DFT results

orthorhombic Al₂ZnIrRh₂ [Amm2, #38]
functional: r2SCAN
total magnetic moment per atom: 0.0 Bohr magnetons per atom